DFT results

Q: What does r2SCAN+SOC give for the (010) surface of WIrRh (P21/m) (4.3 Å film)?
A: The DOS within ~0.2 eV of EF is 0.980 states/eV per atom.